DFT results

| Formula | Symmetry | Case | Theory | Result |
|---|---|---|---|---|
| Ge3S5 | Pcca | - | r²SCAN+rVV10 | theoretical minimum direct band gap 2.18 eV |
| half-Heusler CoZrAs | - | type: ZrBeSi | derived from the RPA on a second structure type (on r²SCAN's orbitals) | magnitude of the RPA energy difference from the ZrBeSi-type phase 117 meV atom⁻¹ |